Simulation summary

[DFT (PBEsol)] MgSiSb₂ (I-42d): hole effective mass (harmonic mean over directions) = 0.157 m0
[DFT (PBEsol)] Mg₂ZnCdSSe₃ (Cm), 2:2 superlattice: volume per atom = 25 Å³ per atom
[vdW-DF3-opt1] ZrTaV₄ (F-43m), 1:1 superlattice: ΔE_f = 0.0 eV per atom
[hybrid DFT (HSE06)] MgAl₂Se₂S₂ (P-4), 2:2 superlattice: ΔE_f = -1.2 eV per atom
[MACE-MPA-0 (machine-learned potential)] MoIrCo₂ (Amm2): ΔE_f = -0.1 eV per atom
[HSE06+D3(BJ)] NbSeSH (R3m), 2:2 superlattice: K_0 = 72 GPa
[r2SCAN-L] tetragonal LaC₂: average DOS within approximately ±0.4 eV of the Fermi level = 0.344 states/eV per atom
[DFT (PBEsol)] Y₂MnRh₂ (Immm): theoretical electronic band gap = 0.0 eV